DFT results

Crystal & Space group & System & measured & Method & Remark & Result \\
\hline
fcc titanium & - & (1 1 1)-oriented surface, 19.0 Å slab & Ti (P63/mmc): mean surface energy 1.7 J/m² & vdW-DF-cx & doubtful: it includes the strain energy of another functional's geometry & surface energy σ 2.10 J/m2 \\
CuO2Sn & No. 99 & - & - & rev-vdW-DF2 & - & average volume per atom 16.0 A^3/atom \\
BrClCuLi & No. 156 & (11-20)-oriented surface, 5.8 Å slab & - & DFT (PBE) & doubtful: it includes the strain energy of another functional's geometry & surface energy σ 0.02 J/m2 \\
PdSSe & No. 14 & (0 1 0)-oriented surface, 8.5 Å slab & - & DFT (PBE) & doubtful: it includes the strain energy of another functional's geometry & surface energy σ 0.48 J/m2 \\
AlB2Ga3P6 & No. 6 & neutral P_Ga (site 2 of 3), 24-atom cell, μi = μi(pure element) & - & DFT (PBE) & - & formation enthalpy 1.94 eV \\
Al2CoIr & No. 225 & (1 1 0)-oriented surface, 6.2 Å slab & - & RPBE & - & work function 4.65 eV \\
AgCo & - & slab model of the (11-20) surface, around 8 angstroms thick, outermost silver swapped out for copper & - & DFT (PBEsol) & - & avg. NN distance rNN 2.367 Å; thickness excluding van der Waals radii 6.427 Å; separation between a replacement atom and the closest atom in the rest of the thin film 2.490 Å \\
SrPtIn2 & Cmcm & (001) surface, 16.0 Å film & - & DFT (PBE) & - & avg. NN distance rNN 2.887 Å; film thickness measured between the outermost atomic centers 15.12 Å; minimum interatomic distance 2.792 Å \\
AlAs3GaIn2P & No. 8 & - & - & PBEsol+D3 & doubtful: it includes the strain energy of another functional's geometry & energy of mixing ΔE_mix (reference states: In2GaAlAs4 and In2GaAlP4, both in space group Cm) 5.139 meV per atom \\
Co3Pd & Pmmm & (110) surface, 4.1 Å film & - & DFT (PBEsol) & - & work function 5.09 eV \\
B4CoCr4Fe & No. 83 & - & - & DFT (PBEsol) & - & net magnetization 0.23 μB/atom \\
Al2GaInSe6 & No. 1 & neutral V_Se (site 5 of 6), calculated in a cell of 30 atoms & - & DFT (PBEsol) & - & calculated largest Eg near the Fermi energy 0.744 eV; calculated energy separation between the highest filled and lowest empty states 0.744 eV \\
AgAsO2 & C2 & (001) surface, 18.9 Å film & - & r2SCAN meta-GGA & - & calculated smallest direct gap 2.768 eV \\
Hf3O8Ti & No. 42 & - & - & DFT (PBE) & - & lattice constant a 7.119 Å; unit-cell edge length b 7.120 Å; c 10.46 Å \\
Si2GeSn & P3m1 & - & - & DFT (PBE) & doubtful & DOS near EF (about ±0.2 eV) 0.040 states/eV per atom \\
Zn2CdHg3Te6 & Cm & - & - & Stillinger-Weber (force field) & - & average volume per atom 31.9 A^3/atom \\